Simulation summary

Cu(Tl) alloy at 600 K
functional: r²SCAN
Gibbs energy of GB segregation: -0.718 eV
E_seg,min: -1.13 eV
solute misfit volume: 12.2 Å3

Cu(Co) alloy at 600 K
functional: r²SCAN
Gibbs energy of GB segregation: -0.070 eV
E_seg,min: -0.074 eV
solute misfit volume: 0.419 Å3

Y in Cu at 900 K
functional: r²SCAN
Gibbs energy of GB segregation: -1.37 eV
E_seg,min: -1.65 eV
solute misfit volume: 16.6 Å3

Cu(Be) alloy at 550 K
functional: r²SCAN
Gibbs energy of GB segregation: -0.410 eV
E_seg,min: -0.595 eV
solute misfit volume: -2.80 Å3